First-principles data

Calculations on gaseous FeBr(CO)4⁺ (cation of: bromotetracarbonyliron) with ωB97M-V//ωB97X-D3(BJ) (remark: a ground state's spin is unsure) yield a spin multiplicity of the ground state of 1. Calculations on the reaction Al(EtCp)I* → Al(EtCp)* + I* on Al/Ir-terminated IrAl(110) with optB88-vdW//rev-vdW-DF2 (remark: the same calculation in rev-vdW-DF2 missed its lab check; the barrier may be far too high, as the path may not begin at the reactant's lowest pose; no saddle, as the path falls straight to the products) yield a maximum energy along the proposed reaction path, relative to the adsorbed reactant of 0.36 eV. Calculations on a gallium dangling bond back-bonded to three arsenic atoms near the interface of HfO2 with the (110) surface of GaAs (0.9 Å into the GaAs from interface 1, the upper (110) face of GaAs against HfO2, Fermi level at the VBM of GaAs, against H2 molecules) with hybrid DFT (HSE06) (remark: one site in one model; not checked against measurements) yield an E^f (q = +1), H-passivated site as reference of -0.20 eV, an E^f (q = 0), H-passivated site as reference of 0.83 eV and an E^f (q = -1), H-passivated site as reference of 1.91 eV. Calculations on Re on Mo's site beside a vacancy of Se in free-standing monolayer 2H-MoSe2 with hybrid DFT (HSE06) (remark: a hybrid suits the metal reservoir poorly; a lower bound, as the guest's own compounds aren't counted; not checked against measurements) yield a defect formation energy in the neutral charge state, Mo-rich limit, hcp Re reference of 2.67 eV and a defect formation energy in the neutral charge state, Se-rich limit, hcp Re reference of 1.52 eV. Calculations on gaseous RuH2(CO)3 (name: tricarbonyldihydridoruthenium) with ωB97X-D3(BJ) yield a zero-point energy of 1.114 eV. With hybrid DFT (HSE06), we obtain for F on O's site in HfZrO4 [Cmmm] (on the 4g site with 1 Hf + 2 Zr neighbours at a mean 2.10 Å) (remark: a lower state may be missing; a charge may not be stable; this method missed its lab check on levels) a full width at half maximum of the emission band at 300 K for hole capture at charge 0 of 0.68 eV. Calculations on the reaction Hf(OtBu)4 → Hf(OtBu)3* + OtBu* (Hf(OtBu)4 = tetrakis(tert-butoxo)hafnium) on amorphous TiO2 with 4.1 OH per nm² (1.46 nm² cell) with ωB97M-V//r2SCAN+rVV10 (remark: r2SCAN+rVV10 missed its lab check on barriers; crowded by its periodic images; one patch of a glass that a learned potential made) yield a surface reaction barrier starting from the adsorbed state of 0.46 eV and a ΔE‡ relative to the separated reactants of -2.12 eV. With r2SCAN with a full core hole, we obtain for an O atom (neighbours In at 2.10 Å (which has 5 O), In at 2.19 Å (6 O), In at 2.27 Å (6 O), In at 2.33 Å (6 O)) in amorphous In-Ga-Zn oxide (In:Ga:Zn = 4:1:1) (defect-free, quenched sample 2, 1 eV broadening, energy scale calibrated to ZnO's measured peak) (remark: not checked against measurements; a learned potential made the glass) an oxygen K-edge photoabsorption cross section at peak 1 of 2 of 1.14 Mb and an O K-edge absorption cross section at the 2nd of 2 peaks of 0.72 Mb. Calculations on HfCl4 adsorbed on a full inhibitor layer of butanoic acid (bound by nPrCOOH → C4H7O2* + ½ H2; 6.3 per nm²) on bare Ru(0001) (1.57 nm² cell) with r2SCAN+rVV10 yield a minimum Hf(molecule)–C(inhibitor) distance of 3.88 Å, an elevation of the precursor's Hf above the highest non-hydrogen atom of the undisturbed layer of 3.5 Å and a q_Bader of the adsorbed molecule of 0.01 e. Calculations on an O atom (bonded to 1 Ga and 3 Zn at 1.87 to 2.08 Å) in low-density non-crystalline InGaZnO4 (mass density 5.53 g/cm³) (defect-free, quenched sample 1) with LAK on r2SCAN geometries (remark: such values missed their lab check; a learned potential made the glass) yield a C_Q(¹⁷O) of -1.19 MHz. Calculations on the transition state of the gas-phase ligand exchange Cu(hfac)(vtms) + AlH3 → CuH(vtms) + AlH2(hfac) (singlet path, step 2 of 2; hfac: hexafluoroacetylacetonate, vtms: vinyltrimethylsilane, SiC5H12) with ωB97X-D3(BJ) yield an imaginary frequency ν‡ (absolute value) of 101 cm⁻¹, a length of the additional Cu-Al bond between the two reactants of 2.37 Å, a Cu-Al MBO (additional reactant–reactant bond) of 0.45, a length of the additional Cu-H bond between the two reactants of 1.71 Å, a Cu-H MBO (additional reactant–reactant bond) of 0.35 and a net Hirshfeld charge on the first reactant moiety of 0.17 e. Calculations on Pt substituting for Ga in β-Ga2O3 (on the 4i site with 6 O neighbours at a mean 2.00 Å) with r2SCAN with HSE06 band edges (remark: a further charge may be stable) yield a q_min (lowest stable charge state) of 0.00 e. Calculations on the gas-phase dissociative ionization e⁻ + c-Si5H10 → H9Si5 (SMILES [SiH]1[SiH2][SiH2][SiH2][SiH2]1) + H⁺ + 2 e⁻ (parent molecule: cyclopentasilane) with CCSD(T)//ωB97X-D3(BJ) (remark: not checked against measurements) yield a 0 K thermochemical threshold energy of 17.25 eV. Calculations on ion-pair dissociation of gaseous Ru(O2CH) into Ru⁺ and O2CH⁻ by electron impact with r2SCAN-D4//ωB97X-D3(BJ) (remark: not checked against measurements; an atom's spin-orbit lowering may be too small) yield a 0 K thermochemical threshold energy of 7.80 eV. With r2SCAN+rVV10, we obtain for the reaction Si2H6(g) → SiH3* + SiH3* (dissociative adsorption; SiH3 goes to the Ge atom and SiH3 to the Si atom) at two bonded surface atoms (bare Si and bare Ge) on H-covered Si(110) surface, apart from the reacting sites (1.25 nm² cell) (remark: this method missed its lab check on barriers) a barrier height referenced to the adsorbed state of 0.51 eV, a ΔE_TS with reactants at infinite separation as reference of 0.04 eV, an E_a,rev of 2.31 eV and an overall reaction barrier, maximum energy rise from any state to a subsequent state of 0.51 eV. With PBEsol on HSE06 geometries, we obtain for a H interstitial defect complexed with a Si vacancy in alpha-quartz SiO2 (charge -2, spin 1/2, about C1 symmetry, nucleus: O with 1 Si at 1.64 Å, with the most spin) an isotropic hyperfine parameter a for ¹⁷O of -25.7 MHz, an anisotropic part b of the ¹⁷O hyperfine interaction (A∥ = a_iso + 2b) of -118 MHz, a ¹⁷O NQCC of -11.2 MHz and a spin density integrated over the atom's Voronoi cell of 0.775 electrons.